| Formula | Space group | System | Method | min. optical phonon freq. at Γ (imag. as negative) [cm⁻¹] |
|---|---|---|---|---|
| Cu3Sn | P63/mmc | -1% biaxial strain in the (0001) plane | HSE | 90.70 |
| trigonal Pd2Ga3 | P-3m1, trigonal | - | HSE03 | 96.36 |
| tetragonal WPt2 | I4/mmm, tetragonal | - | PET-MAD-S 1.6 (machine-learned potential) | 104.4 |
| orthorhombic B4NAs3 | Pmm2, orthorhombic | - | GGA-PBEsol | -203.4 |